Relaxed structures from a DFT study of the reaction N-H* + N-Al(NH2)2* → (N)2Al(NH2)* + NH3 (condensation; following N-H* + AlMe3 → N-AlMe2* + CH4 and then N-AlMe2* + NH3 → N-AlMe(NH2)* + CH4 and then N-AlMe(NH2)* + NH3 → N-Al(NH2)2* + CH4; the grafted Al is bonded to one N and one NH2 of the surface) on AlN(10-10), with one NH2 on each top Al and one H on each top N

They can include metastable forms, forms that only their symmetry keeps from distorting, and reference structures, such as a clean host or a free molecule. Many lattices were held, and may come from another functional. Learned potentials proposed many of the starting structures, and made any amorphous part.

A slab (49 Al, 39 H and 62 N atoms), relaxed in r2SCAN+rVV10 with the first 72 atoms held:
150
Lattice="10.556 0 0 -4.6852 8.7729 0 0 0 27.5" pbc="T T F"
H 1.182 0.505 6
H 3.92 1.971 6
H 6.657 3.428 6
H -1.161 4.895 6
H 1.577 6.352 6
H 4.315 7.818 6
H 2.739 0.37 6.476
H 5.476 1.83 6.475
H 8.215 3.294 6.476
H 0.396 4.754 6.476
H 3.135 6.218 6.476
H 5.872 7.679 6.476
N 1.778 0.233 6.77
N 4.515 1.695 6.77
N 7.253 3.156 6.77
N -0.566 4.62 6.77
N 2.173 6.081 6.771
N 4.91 7.544 6.77
H 8.093 1.277 7.665
H 0.274 2.738 7.665
H 3.012 4.201 7.665
H 5.75 5.662 7.665
H -2.068 7.125 7.665
H 0.67 8.586 7.665
Al 1.391 0.721 8.49
Al 4.128 2.183 8.49
Al 6.866 3.645 8.49
Al -0.952 5.107 8.49
Al 1.786 6.569 8.49
Al 4.524 8.031 8.49
N 8.298 0.921 8.608
N 0.48 2.384 8.607
N 3.218 3.846 8.607
N 5.956 5.308 8.607
N -1.863 6.77 8.607
N 0.875 8.232 8.607
N 3.023 0.95 9.423
N 5.761 2.412 9.423
N -2.057 3.875 9.423
N 0.681 5.337 9.423
N 3.418 6.799 9.423
N -4.4 8.261 9.423
Al 6.633 0.752 9.457
Al 9.371 2.214 9.457
Al 1.553 3.676 9.457
Al 4.29 5.138 9.457
Al 7.028 6.6 9.457
Al -0.79 8.062 9.457
Al 0.003 0.001 11.213
N 6.924 0.212 11.232
Al 2.741 1.463 11.213
N -0.894 1.674 11.232
Al 5.479 2.925 11.213
N 1.844 3.136 11.232
Al -2.339 4.387 11.213
N 4.581 4.598 11.232
Al 0.398 5.849 11.213
N -3.237 6.06 11.232
Al 3.136 7.311 11.213
N -0.499 7.522 11.232
Al 5.278 0.001 12.131
N 1.648 0.214 12.116
Al 8.016 1.463 12.131
N 4.386 1.676 12.116
Al 0.198 2.925 12.131
N 7.124 3.138 12.116
Al 2.936 4.387 12.131
N -0.694 4.6 12.116
Al 5.673 5.849 12.131
N 2.043 6.062 12.116
Al -2.145 7.311 12.131
N 4.781 7.524 12.116
Al 1.368 0.733 13.904
N 8.293 0.943 13.915
Al 4.108 2.194 13.9
N 0.475 2.407 13.919
Al 6.849 3.658 13.906
N 3.213 3.867 13.918
Al -0.967 5.122 13.908
N 5.949 5.329 13.92
Al 1.766 6.581 13.909
N -1.867 6.791 13.916
Al 4.499 8.041 13.908
N 0.87 8.253 13.919
Al 6.653 0.727 14.815
N 3.019 0.94 14.797
Al 9.381 2.195 14.816
N 5.755 2.402 14.795
Al 1.566 3.661 14.817
N -2.058 3.875 14.803
Al 4.299 5.121 14.818
N 0.677 5.336 14.816
Al -3.513 6.583 14.815
N 3.408 6.793 14.813
Al -0.776 8.034 14.816
N 6.146 8.253 14.8
Al 10.531 0.021 16.573
N 6.929 0.199 16.604
Al 2.726 1.494 16.563
N 9.641 1.667 16.6
Al 5.459 2.954 16.562
N 1.838 3.143 16.602
Al -2.34 4.424 16.58
N 4.567 4.604 16.606
Al 0.426 5.866 16.613
N -3.228 6.076 16.603
Al 3.11 7.296 16.61
N -0.5 7.512 16.61
N 1.645 0.216 17.399
N 4.4 1.65 17.411
N 7.131 3.132 17.381
N -0.677 4.578 17.437
N 4.8 7.495 17.429
Al 7.997 1.461 17.532
Al 0.199 2.887 17.518
Al 2.924 4.384 17.536
Al 5.696 5.813 17.523
N 2.045 6.066 17.545
Al -2.15 7.325 17.53
Al 0.598 8.763 17.478
H 1.485 0.598 18.343
H 4.213 2.05 18.344
H 6.926 3.5 18.32
H -0.728 4.843 18.432
H 4.608 7.744 18.407
N 0.424 2.268 19.234
N 3.17 3.717 19.23
N 5.928 5.24 19.233
N 7.992 1.128 19.319
N -1.96 7.122 19.333
N 0.839 8.22 19.266
Al 1.789 6.542 19.375
H -0.308 1.61 19.494
H 2.488 3.027 19.537
H 6.062 0.184 19.732
H 5.408 4.488 19.662
H -0.099 8.123 19.672
H 8.199 0.228 19.753
H 6.679 5.555 19.831
H -1.535 6.319 19.782
H -2.661 7.514 19.95
H 8.18 1.873 19.977
H 0.416 2.977 19.96
H 3.405 4.301 20.023
H 4.244 6.406 20.017
N 3.39 6.941 20.176
N 0.57 5.488 20.287
H 0.994 4.684 20.737
H 0.09 5.985 21.032
H 3.358 7.153 21.168

A slab (49 Al, 39 H and 62 N atoms), relaxed in r2SCAN+rVV10 with the first 72 atoms held:
150
Lattice="10.556 0 0 -4.6852 8.7729 0 0 0 27.5" pbc="T T F"
H 1.182 0.505 6
H 3.92 1.971 6
H 6.657 3.428 6
H -1.161 4.895 6
H 1.577 6.352 6
H 4.315 7.818 6
H 2.739 0.37 6.476
H 5.477 1.83 6.475
H 8.215 3.294 6.476
H 0.396 4.754 6.476
H 3.135 6.218 6.476
H 5.872 7.679 6.476
N 1.778 0.233 6.77
N 4.515 1.695 6.77
N 7.253 3.157 6.771
N -0.566 4.62 6.77
N 2.173 6.081 6.771
N 4.91 7.544 6.77
H 8.093 1.277 7.665
H 0.274 2.738 7.665
H 3.012 4.201 7.665
H 5.75 5.662 7.665
H -2.068 7.125 7.665
H 0.67 8.586 7.665
Al 1.391 0.721 8.49
Al 4.128 2.183 8.49
Al 6.866 3.645 8.49
Al -0.952 5.107 8.49
Al 1.786 6.569 8.49
Al 4.524 8.032 8.49
N 8.298 0.921 8.608
N 0.48 2.384 8.607
N 3.218 3.846 8.607
N 5.956 5.308 8.607
N -1.863 6.77 8.607
N 0.875 8.232 8.607
N 3.023 0.95 9.423
N 5.761 2.412 9.423
N -2.057 3.875 9.423
N 0.681 5.337 9.423
N 3.419 6.799 9.423
N -4.4 8.261 9.423
Al 6.633 0.752 9.457
Al 9.371 2.214 9.457
Al 1.553 3.676 9.457
Al 4.291 5.138 9.457
Al 7.028 6.6 9.457
Al -0.79 8.063 9.457
Al 0.003 0.001 11.213
N 6.924 0.212 11.232
Al 2.741 1.463 11.213
N -0.894 1.674 11.232
Al 5.479 2.925 11.213
N 1.844 3.136 11.232
Al -2.339 4.387 11.213
N 4.581 4.598 11.232
Al 0.398 5.849 11.213
N -3.237 6.06 11.232
Al 3.136 7.311 11.213
N -0.499 7.523 11.232
Al 5.278 0.001 12.131
N 1.648 0.214 12.116
Al 8.016 1.463 12.131
N 4.386 1.676 12.116
Al 0.198 2.925 12.131
N 7.124 3.138 12.116
Al 2.936 4.387 12.131
N -0.694 4.6 12.116
Al 5.673 5.849 12.131
N 2.043 6.062 12.116
Al -2.145 7.311 12.131
N 4.781 7.524 12.116
Al 1.368 0.732 13.904
N 8.294 0.943 13.915
Al 4.108 2.193 13.9
N 0.475 2.407 13.919
Al 6.849 3.658 13.906
N 3.213 3.867 13.917
Al -0.967 5.122 13.908
N 5.949 5.329 13.92
Al 1.766 6.58 13.909
N -1.867 6.791 13.916
Al 4.499 8.041 13.908
N 0.87 8.252 13.919
Al 6.653 0.726 14.815
N 3.02 0.94 14.797
Al 9.381 2.194 14.816
N 5.756 2.401 14.794
Al 1.566 3.661 14.817
N -2.057 3.874 14.802
Al 4.3 5.121 14.818
N 0.677 5.335 14.816
Al -3.513 6.582 14.815
N 3.408 6.793 14.814
Al -0.775 8.034 14.816
N 6.146 8.253 14.8
Al 10.531 0.02 16.574
N 6.93 0.198 16.604
Al 2.726 1.494 16.563
N 9.641 1.666 16.6
Al 5.458 2.953 16.561
N 1.838 3.143 16.603
Al -2.339 4.425 16.578
N 4.567 4.603 16.607
Al 0.427 5.865 16.613
N -3.227 6.076 16.603
Al 3.111 7.295 16.61
N -0.499 7.511 16.61
N 1.646 0.215 17.4
N 4.401 1.649 17.411
N 7.132 3.132 17.379
N -0.676 4.578 17.438
N 4.801 7.493 17.429
Al 7.996 1.461 17.532
Al 0.199 2.886 17.519
Al 2.925 4.383 17.538
Al 5.697 5.811 17.523
N 2.046 6.064 17.545
Al -2.148 7.324 17.53
Al 0.6 8.762 17.478
H 1.489 0.596 18.345
H 4.214 2.047 18.345
H 6.928 3.498 18.319
H -0.729 4.843 18.432
H 4.606 7.738 18.409
N 0.426 2.271 19.237
N 3.171 3.713 19.23
N 5.928 5.242 19.235
N 7.984 1.133 19.32
N -1.956 7.122 19.333
N 0.839 8.217 19.266
Al 1.792 6.541 19.376
H -0.297 1.601 19.495
H 2.483 3.032 19.544
H 6.058 0.183 19.735
H 8.197 0.232 19.749
H 5.427 4.472 19.657
H -0.101 8.117 19.67
H 6.693 5.543 19.822
H -1.526 6.321 19.781
H 8.179 1.877 19.977
H 0.4 2.981 19.96
H 3.426 4.292 20.021
H 4.244 6.404 20.03
H -2.657 7.51 19.952
N 3.393 6.948 20.175
N 0.576 5.484 20.289
H 1.005 4.679 20.732
H 0.098 5.977 21.039
H 3.353 7.17 21.165

A slab (49 Al, 39 H and 62 N atoms), relaxed in r2SCAN+rVV10 with the first 72 atoms held:
150
Lattice="10.556 0 0 -4.6852 8.7729 0 0 0 27.5" pbc="T T F"
H 1.182 0.505 6
H 3.919 1.971 6
H 6.657 3.428 6
H -1.161 4.895 6
H 1.577 6.352 6
H 4.315 7.818 6
H 2.739 0.37 6.476
H 5.476 1.83 6.475
H 8.215 3.294 6.476
H 0.396 4.754 6.476
H 3.135 6.218 6.476
H 5.872 7.679 6.476
N 1.778 0.233 6.77
N 4.515 1.695 6.77
N 7.253 3.156 6.77
N -0.566 4.62 6.77
N 2.173 6.081 6.771
N 4.91 7.544 6.77
H 8.093 1.277 7.665
H 0.274 2.738 7.665
H 3.012 4.201 7.665
H 5.75 5.662 7.665
H -2.068 7.125 7.665
H 0.67 8.586 7.665
Al 1.391 0.721 8.49
Al 4.128 2.183 8.49
Al 6.866 3.645 8.49
Al -0.952 5.107 8.49
Al 1.786 6.569 8.49
Al 4.524 8.031 8.49
N 8.298 0.921 8.607
N 0.48 2.384 8.607
N 3.218 3.846 8.607
N 5.956 5.308 8.607
N -1.863 6.77 8.607
N 0.875 8.232 8.607
N 3.023 0.95 9.423
N 5.761 2.412 9.423
N -2.057 3.875 9.423
N 0.681 5.337 9.423
N 3.418 6.799 9.423
N -4.4 8.261 9.423
Al 6.633 0.752 9.457
Al 9.371 2.214 9.457
Al 1.553 3.676 9.457
Al 4.29 5.138 9.457
Al 7.028 6.6 9.457
Al -0.79 8.062 9.457
Al 0.003 0.001 11.213
N 6.924 0.212 11.232
Al 2.741 1.463 11.213
N -0.894 1.674 11.232
Al 5.479 2.925 11.213
N 1.843 3.136 11.232
Al -2.339 4.387 11.213
N 4.581 4.598 11.232
Al 0.398 5.849 11.213
N -3.237 6.06 11.232
Al 3.136 7.311 11.213
N -0.499 7.522 11.232
Al 5.278 0.001 12.131
N 1.648 0.213 12.116
Al 8.016 1.463 12.131
N 4.386 1.676 12.116
Al 0.198 2.925 12.131
N 7.124 3.138 12.116
Al 2.936 4.387 12.131
N -0.694 4.6 12.116
Al 5.673 5.849 12.131
N 2.043 6.062 12.116
Al -2.145 7.311 12.131
N 4.781 7.524 12.116
Al 1.368 0.732 13.904
N 8.293 0.943 13.915
Al 4.108 2.193 13.9
N 0.475 2.407 13.919
Al 6.849 3.658 13.905
N 3.213 3.867 13.917
Al -0.967 5.122 13.908
N 5.949 5.33 13.92
Al 1.766 6.581 13.909
N -1.867 6.791 13.915
Al 4.499 8.041 13.907
N 0.87 8.252 13.919
Al 6.653 0.727 14.815
N 3.019 0.94 14.797
Al 9.381 2.195 14.816
N 5.755 2.402 14.794
Al 1.566 3.661 14.816
N -2.058 3.874 14.802
Al 4.299 5.121 14.817
N 0.677 5.336 14.816
Al -3.513 6.583 14.814
N 3.408 6.793 14.813
Al -0.776 8.034 14.816
N 6.146 8.253 14.8
Al 10.53 0.02 16.573
N 6.929 0.199 16.604
Al 2.726 1.494 16.563
N 9.641 1.667 16.599
Al 5.458 2.954 16.561
N 1.838 3.143 16.602
Al -2.34 4.425 16.579
N 4.567 4.604 16.606
Al 0.426 5.865 16.612
N -3.228 6.076 16.603
Al 3.11 7.296 16.61
N -0.5 7.512 16.61
N 1.645 0.215 17.4
N 4.4 1.65 17.411
N 7.131 3.132 17.38
N -0.676 4.578 17.437
N 4.8 7.494 17.428
Al 7.997 1.461 17.532
Al 0.198 2.887 17.518
Al 2.924 4.384 17.536
Al 5.696 5.813 17.522
N 2.045 6.065 17.544
Al -2.149 7.324 17.53
Al 0.598 8.763 17.478
H 1.488 0.596 18.345
H 4.211 2.051 18.344
H 6.927 3.497 18.32
H -0.73 4.843 18.431
H 4.606 7.741 18.408
N 0.424 2.272 19.236
N 3.171 3.716 19.229
N 5.924 5.243 19.235
N 7.989 1.129 19.319
N -1.956 7.117 19.332
N 0.839 8.22 19.266
Al 1.79 6.543 19.375
H -0.298 1.602 19.493
H 2.486 3.03 19.538
H 6.061 0.185 19.732
H 8.199 0.228 19.749
H 5.415 4.478 19.656
H -0.1 8.123 19.672
H 6.684 5.545 19.826
H -1.517 6.32 19.778
H 8.19 1.873 19.975
H 0.4 2.981 19.961
H 3.415 4.297 20.022
H 4.242 6.404 20.022
H -2.659 7.499 19.953
N 3.392 6.946 20.173
N 0.573 5.486 20.287
H 1.001 4.678 20.727
H 0.103 5.98 21.042
H 3.358 7.167 21.164

A slab (49 Al, 39 H and 62 N atoms), relaxed in r2SCAN+rVV10 with the first 72 atoms held:
150
Lattice="10.556 0 0 -4.6852 8.7729 0 0 0 27.5" pbc="T T F"
H 1.182 0.505 6
H 3.92 1.971 6
H 6.657 3.428 6
H -1.161 4.895 6
H 1.577 6.352 6
H 4.315 7.818 6
H 2.739 0.37 6.476
H 5.476 1.83 6.475
H 8.215 3.294 6.476
H 0.396 4.754 6.476
H 3.135 6.218 6.476
H 5.872 7.679 6.476
N 1.778 0.233 6.77
N 4.515 1.695 6.77
N 7.253 3.156 6.77
N -0.566 4.62 6.77
N 2.173 6.081 6.771
N 4.91 7.544 6.77
H 8.093 1.277 7.665
H 0.274 2.738 7.665
H 3.012 4.201 7.665
H 5.75 5.662 7.665
H -2.068 7.125 7.665
H 0.67 8.586 7.665
Al 1.391 0.721 8.49
Al 4.128 2.183 8.49
Al 6.866 3.645 8.49
Al -0.952 5.107 8.49
Al 1.786 6.569 8.49
Al 4.524 8.031 8.49
N 8.298 0.921 8.608
N 0.48 2.384 8.607
N 3.218 3.846 8.607
N 5.956 5.308 8.607
N -1.863 6.77 8.607
N 0.875 8.232 8.607
N 3.023 0.95 9.423
N 5.761 2.412 9.423
N -2.057 3.875 9.423
N 0.681 5.337 9.423
N 3.418 6.799 9.423
N -4.4 8.261 9.423
Al 6.633 0.752 9.457
Al 9.371 2.214 9.457
Al 1.553 3.676 9.457
Al 4.29 5.138 9.457
Al 7.028 6.6 9.457
Al -0.79 8.062 9.457
Al 0.003 0.001 11.213
N 6.924 0.212 11.232
Al 2.741 1.463 11.213
N -0.894 1.674 11.232
Al 5.479 2.925 11.213
N 1.844 3.136 11.232
Al -2.339 4.387 11.213
N 4.581 4.598 11.232
Al 0.398 5.849 11.213
N -3.237 6.06 11.232
Al 3.136 7.311 11.213
N -0.499 7.522 11.232
Al 5.278 0.001 12.131
N 1.648 0.214 12.116
Al 8.016 1.463 12.131
N 4.386 1.676 12.116
Al 0.198 2.925 12.131
N 7.124 3.138 12.116
Al 2.936 4.387 12.131
N -0.694 4.6 12.116
Al 5.673 5.849 12.131
N 2.043 6.062 12.116
Al -2.145 7.311 12.131
N 4.781 7.524 12.116
Al 1.37 0.731 13.909
N 8.294 0.944 13.915
Al 4.109 2.193 13.904
N 0.476 2.404 13.918
Al 6.847 3.655 13.909
N 3.214 3.867 13.915
Al -0.971 5.12 13.907
N 5.953 5.329 13.918
Al 1.766 6.58 13.907
N -1.867 6.792 13.915
Al 4.501 8.042 13.906
N 0.871 8.254 13.919
Al 6.652 0.729 14.817
N 3.021 0.942 14.807
Al 9.384 2.193 14.815
N 5.753 2.401 14.807
Al 1.566 3.659 14.809
N -2.061 3.869 14.809
Al 4.304 5.122 14.809
N 0.672 5.331 14.804
Al -3.511 6.581 14.815
N 3.412 6.794 14.803
Al -0.774 8.037 14.817
N 6.147 8.253 14.808
Al 10.527 0.016 16.585
N 6.934 0.217 16.603
Al 2.734 1.482 16.581
N 9.651 1.671 16.601
Al 5.464 2.94 16.582
N 1.852 3.135 16.595
Al -2.338 4.421 16.585
N 4.581 4.592 16.595
Al 0.417 5.876 16.596
N -3.225 6.07 16.601
Al 3.1 7.309 16.596
N -0.506 7.518 16.604
N 1.641 0.21 17.417
N 7.129 3.141 17.418
N -0.669 4.578 17.429
N 4.784 7.49 17.428
Al 8.011 1.464 17.534
N 4.409 1.63 17.457
Al 0.212 2.891 17.514
Al 2.916 4.425 17.459
Al 5.696 5.819 17.514
N 2.035 6.076 17.474
Al -2.142 7.317 17.534
Al 0.628 8.709 17.516
H 1.511 0.571 18.371
H 4.237 1.95 18.415
H 6.901 3.451 18.371
H -0.723 4.845 18.422
H 4.593 7.683 18.422
N 8.058 1.137 19.322
N 0.503 2.38 19.254
N 2.987 4.289 19.31
N 5.959 5.292 19.253
N -1.897 7.098 19.322
N 0.963 8.085 19.252
Al 1.935 6.261 19.423
H -0.132 1.648 19.56
H 6.92 5.42 19.562
H 6.215 0.024 19.721
H 8.423 0.285 19.735
H 2.466 3.507 19.705
H 3.924 4.283 19.709
H -1.39 6.323 19.736
H 0.056 8.011 19.722
H 0.352 3.143 19.909
H 5.402 5.835 19.908
H 8.246 1.905 19.954
H -2.64 7.37 19.954
N 0.529 5.455 20.354
N 3.388 6.979 20.355
H 0.846 4.703 20.958
H 0.058 6.099 20.983
H 3.835 6.298 20.961
H 3.117 7.732 20.982

A slab (49 Al, 39 H and 62 N atoms), relaxed in r2SCAN+rVV10 with the first 72 atoms held:
150
Lattice="10.556 0 0 -4.6852 8.7729 0 0 0 27.5" pbc="T T F"
H 1.182 0.505 6
H 3.92 1.971 6
H 6.657 3.428 6
H -1.161 4.895 6
H 1.577 6.352 6
H 4.315 7.818 6
H 2.739 0.37 6.476
H 5.476 1.83 6.475
H 8.215 3.294 6.476
H 0.396 4.754 6.476
H 3.135 6.218 6.476
H 5.872 7.679 6.476
N 1.778 0.233 6.77
N 4.515 1.695 6.77
N 7.253 3.156 6.77
N -0.566 4.62 6.77
N 2.173 6.081 6.771
N 4.91 7.544 6.77
H 8.093 1.277 7.665
H 0.274 2.738 7.665
H 3.012 4.201 7.665
H 5.75 5.662 7.665
H -2.068 7.125 7.665
H 0.67 8.586 7.665
Al 1.391 0.721 8.49
Al 4.128 2.183 8.49
Al 6.866 3.645 8.49
Al -0.952 5.107 8.49
Al 1.786 6.569 8.49
Al 4.524 8.031 8.49
N 8.298 0.921 8.608
N 0.48 2.384 8.607
N 3.218 3.846 8.607
N 5.956 5.308 8.607
N -1.863 6.77 8.607
N 0.875 8.232 8.607
N 3.023 0.95 9.423
N 5.761 2.412 9.423
N -2.057 3.875 9.423
N 0.681 5.337 9.423
N 3.418 6.799 9.423
N -4.4 8.261 9.423
Al 6.633 0.752 9.457
Al 9.371 2.214 9.457
Al 1.553 3.676 9.457
Al 4.29 5.138 9.457
Al 7.028 6.6 9.457
Al -0.79 8.062 9.457
Al 0.003 0.001 11.213
N 6.924 0.212 11.232
Al 2.741 1.463 11.213
N -0.894 1.674 11.232
Al 5.479 2.925 11.213
N 1.844 3.136 11.232
Al -2.339 4.387 11.213
N 4.581 4.598 11.232
Al 0.398 5.849 11.213
N -3.237 6.06 11.232
Al 3.136 7.311 11.213
N -0.499 7.522 11.232
Al 5.278 0.001 12.131
N 1.648 0.214 12.116
Al 8.016 1.463 12.131
N 4.386 1.676 12.116
Al 0.198 2.925 12.131
N 7.124 3.138 12.116
Al 2.936 4.387 12.131
N -0.694 4.6 12.116
Al 5.673 5.849 12.131
N 2.043 6.062 12.116
Al -2.145 7.311 12.131
N 4.781 7.524 12.116
Al 1.368 0.732 13.904
N 8.292 0.939 13.917
Al 4.113 2.186 13.908
N 0.469 2.405 13.915
Al 6.85 3.658 13.905
N 3.215 3.865 13.917
Al -0.965 5.124 13.907
N 5.953 5.333 13.918
Al 1.766 6.583 13.909
N -1.864 6.792 13.918
Al 4.497 8.038 13.91
N 0.871 8.254 13.922
Al 6.648 0.731 14.825
N 3.006 0.938 14.789
Al 9.377 2.193 14.809
N 5.766 2.411 14.789
Al 1.563 3.654 14.801
N -2.055 3.874 14.8
Al 4.308 5.116 14.81
N 0.68 5.335 14.817
Al -3.511 6.585 14.81
N 3.408 6.786 14.822
Al -0.776 8.044 14.822
N 6.145 8.253 14.803
Al 10.533 0.021 16.572
N 6.929 0.192 16.619
Al 2.786 1.497 16.584
N 9.644 1.667 16.6
Al 5.433 2.9 16.588
N 1.829 3.138 16.585
Al -2.347 4.422 16.57
N 4.578 4.599 16.605
Al 0.422 5.876 16.609
N -3.229 6.076 16.602
Al 3.105 7.297 16.618
N -0.495 7.515 16.619
N 1.643 0.222 17.404
N 4.383 1.684 17.426
N 7.139 3.127 17.382
Al 2.924 4.381 17.439
N -0.682 4.582 17.428
N 4.804 7.489 17.432
Al 5.237 0.081 17.479
Al 8.002 1.449 17.533
Al 0.194 2.895 17.489
Al 5.697 5.808 17.511
Al -2.143 7.327 17.518
N 2.051 6.036 17.565
H 6.957 3.447 18.337
H 1.548 0.546 18.369
H -0.749 4.855 18.417
H 4.62 7.752 18.407
H 3.814 2.824 19
N 3.151 3.599 19.21
N 8.056 1.11 19.325
N 0.489 2.508 19.283
N 5.883 5.306 19.268
N -1.972 7.116 19.329
N 0.848 8.239 19.26
Al 1.767 6.572 19.37
H 2.244 3.135 19.469
H 0.09 1.628 19.599
H 5.64 4.398 19.64
H 6.068 0.209 19.719
H 8.215 0.195 19.746
H -0.091 8.167 19.667
H 6.707 5.634 19.758
H -1.525 6.325 19.778
H 0.07 3.221 19.877
H 8.401 1.82 19.959
H 3.478 4.206 19.959
H 4.251 6.364 19.987
H -2.671 7.494 19.956
N 3.367 6.824 20.21
N 0.561 5.492 20.294
H 0.992 4.721 20.796
H 0.081 6.023 21.018
H 3.356 6.997 21.209

A slab (49 Al, 36 H and 61 N atoms), relaxed in r2SCAN+rVV10 with the first 72 atoms held:
146
Lattice="10.556 0 0 -4.6852 8.7729 0 0 0 27.5" pbc="T T F"
H 1.182 0.505 6
H 3.919 1.971 6
H 6.657 3.428 6
H -1.161 4.895 6
H 1.577 6.352 6
H 4.315 7.818 6
H 2.739 0.37 6.476
H 5.476 1.83 6.475
H 8.215 3.294 6.476
H 0.396 4.754 6.476
H 3.135 6.218 6.476
H 5.872 7.679 6.476
N 1.778 0.233 6.77
N 4.515 1.695 6.77
N 7.253 3.156 6.77
N -0.566 4.62 6.77
N 2.173 6.081 6.771
N 4.91 7.544 6.77
H 8.093 1.277 7.665
H 0.274 2.738 7.665
H 3.012 4.201 7.665
H 5.75 5.662 7.665
H -2.068 7.125 7.665
H 0.67 8.586 7.665
Al 1.391 0.721 8.49
Al 4.128 2.183 8.49
Al 6.866 3.645 8.49
Al -0.952 5.107 8.49
Al 1.786 6.569 8.49
Al 4.524 8.031 8.49
N 8.298 0.921 8.607
N 0.48 2.384 8.607
N 3.218 3.846 8.607
N 5.956 5.308 8.607
N -1.863 6.77 8.607
N 0.875 8.232 8.607
N 3.023 0.95 9.423
N 5.761 2.412 9.423
N -2.057 3.875 9.423
N 0.681 5.337 9.423
N 3.418 6.799 9.423
N -4.4 8.261 9.423
Al 6.633 0.752 9.457
Al 9.371 2.214 9.457
Al 1.553 3.676 9.457
Al 4.29 5.138 9.457
Al 7.028 6.6 9.457
Al -0.79 8.062 9.457
Al 0.003 0.001 11.213
N 6.924 0.212 11.232
Al 2.741 1.463 11.213
N -0.894 1.674 11.232
Al 5.479 2.925 11.213
N 1.843 3.136 11.232
Al -2.339 4.387 11.213
N 4.581 4.598 11.232
Al 0.398 5.849 11.213
N -3.237 6.06 11.232
Al 3.136 7.311 11.213
N -0.499 7.522 11.232
Al 5.278 0.001 12.131
N 1.648 0.213 12.116
Al 8.016 1.463 12.131
N 4.386 1.676 12.116
Al 0.198 2.925 12.131
N 7.124 3.138 12.116
Al 2.936 4.387 12.131
N -0.694 4.6 12.116
Al 5.673 5.849 12.131
N 2.043 6.062 12.116
Al -2.145 7.311 12.131
N 4.781 7.524 12.116
Al 1.375 0.734 13.91
N 8.292 0.948 13.918
Al 4.105 2.195 13.903
N 0.476 2.403 13.919
Al 6.845 3.654 13.909
N 3.21 3.865 13.917
Al -0.972 5.121 13.9
N 5.947 5.324 13.925
Al 1.77 6.577 13.903
N -1.871 6.794 13.919
Al 4.51 8.05 13.895
N 0.871 8.251 13.92
Al 6.644 0.735 14.814
N 3.026 0.945 14.813
Al -1.17 2.194 14.822
N 5.744 2.403 14.809
Al 1.566 3.652 14.821
N -2.059 3.87 14.797
Al 4.298 5.109 14.828
N 0.67 5.326 14.794
Al 7.036 6.582 14.816
N 3.431 6.795 14.771
Al -0.776 8.04 14.819
N -4.408 8.259 14.806
Al 3.135 7.342 16.532
Al -0.015 0.03 16.583
N 6.933 0.224 16.601
Al 2.743 1.474 16.595
N 9.648 1.679 16.615
Al 5.455 2.931 16.589
N 1.847 3.122 16.608
Al -2.343 4.42 16.564
N 4.545 4.569 16.632
Al 0.418 5.889 16.571
N 7.309 6.061 16.605
N -0.52 7.521 16.611
N 1.656 0.199 17.422
N 7.126 3.155 17.386
N -0.667 4.589 17.424
N 2.057 6.138 17.369
N 4.798 7.499 17.42
Al 7.991 1.488 17.529
N 4.426 1.599 17.495
Al 2.856 4.431 17.528
Al 5.671 5.804 17.529
Al -2.169 7.302 17.522
Al 0.653 8.67 17.543
Al 0.217 2.891 17.553
H 1.423 0.616 18.343
H 6.914 3.529 18.326
H 4.252 1.94 18.446
H -0.797 4.881 18.396
H 4.601 7.737 18.403
N 0.459 2.234 19.237
N 5.906 5.172 19.238
N 7.909 1.191 19.313
N 2.576 4.547 19.324
Al 2.18 6.346 19.267
N -1.957 6.92 19.316
N 0.839 7.826 19.276
H -0.118 7.492 19.512
H 5.04 4.816 19.638
H -0.34 1.82 19.704
H -2.167 5.995 19.672
H 8.256 0.355 19.771
H 0.97 2.829 19.878
H 6.325 5.782 19.93
H 7.951 1.974 19.953
H -2.375 7.577 19.967
H 1.121 8.503 19.984
H 2.874 4.018 20.132
N 3.39 7.168 20.375
H 4.118 6.58 20.761
H 3.108 7.824 21.092
